First-principles data

MoOF4 adsorbed on a full inhibitor layer of bis(dimethylamino)dimethylsilane (bound by SiMe2(NMe2)2 + H* → SiC4H12N* + C2H7N; 2.1 per nm²) on amorphous SiO2 with 4.1 OH per nm² (1.45 nm² cell) was studied in rev-vdW-DF2//r2SCAN+rVV10 (remark: not checked against measurements; one patch of a glass that a learned potential made; the slab has a lower form), where its molecular adsorption energy (negative if bound) equals -0.91 eV. Within rev-vdW-DF2//r2SCAN+rVV10, isopropoxodimethylaluminium adsorbed on a full inhibitor layer of aniline (bound by aniline → C6H6N* + ½ H2; 1.9 per nm²) on clean (0001) facet of Ru (1.57 nm² surface unit cell) (remark: not checked against measurements) is found to have a molecular adsorption energy (negative if bound) of -1.65 eV. Ethanol adsorbed on OH/NH-covered β-Si3N4(0001), with 6.0 OH nm⁻² and 6.0 NH nm⁻² (1.50 nm² surface unit cell) was studied in rev-vdW-DF2//r2SCAN+rVV10 (remark: not checked against measurements; the slab has a lower form), where its molecular adsorption energy (negative if bound) equals -0.73 eV. Within optB88-vdW//r2SCAN+rVV10, MoO2Cl2 adsorbed on a full inhibitor layer of butanethiol (bound by BuSH → C4H9S* + H*; 0.8 per nm²) on bare amorphous HfO2 (1.19 nm² cell) (remark: not checked against measurements; one patch of a glass that a learned potential made) is found to have a molecular adsorption energy (negative if bound) of -2.28 eV. MoF6 adsorbed on a full inhibitor layer of aniline (bound by aniline → C6H6N* + ½ H2; 2.0 per nm²) on clean (110) facet of W (1.48 nm² surface unit cell) was studied in r2SCAN+rVV10 (remark: not checked against measurements), where its molecular adsorption energy (negative if bound) equals -4.57 eV. Within ωB97M-V//r2SCAN+rVV10, HfCl4 adsorbed on a full inhibitor layer of (dimethylamino)trimethylsilane (bound by SiMe3(NMe2) + H* → SiC3H9* + C2H7N; 2.7 per nm²), less one molecule per cell, on amorphous Al2O3 surface with an OH density of 7.2 nm⁻² (1.11 nm² surface unit cell) (remark: not checked against measurements; one patch of a glass that a learned potential made; the slab has a lower form) is found to have a molecular adsorption energy (negative if bound) of -1.97 eV. Within optB88-vdW//r2SCAN+rVV10, tricarbonyl(trimethylenemethane)ruthenium adsorbed on a full inhibitor layer of acetylacetone (enol) (bound by Hacac → C5H7O2* + ½ H2; 3.4 per nm²) on clean TiN (100) facet (1.78 nm² surface unit cell) (remark: not checked against measurements; its electronic state is in doubt) is found to have a molecular adsorption energy (negative if bound) of -0.58 eV.